Within harmonic transition-state theory on rev-vdW-DF2, the reaction Co(acac)3* → Co(acac)2* + acac* on Al/Co-terminated CoAl(110) (acac: acetylacetonate) (remark: this method missed its lab check on barriers; DFT didn't follow the whole path) is found to have a log10 of the forward rate constant in s⁻¹ (200 °C) of 10.1, a log10 of the forward rate constant in s⁻¹ (300 °C) of 10.7, a log10 of the forward rate constant in s⁻¹ (400 °C) of 11.2, a log10 of the backward rate constant in s⁻¹ (300 °C, per site at unit coverages) of -2.1 and a log10 of the reaction probability per collision from the gas (300 °C) of 0.0.